- Ag2WS4 (P-42m): r²SCAN+rVV10 and r²SCAN C11 73.3 GPa, C12 8.5 GPa, C13 5.4 GPa, C33 24.0 GPa, C44 4.6 GPa, C66 5.8 GPa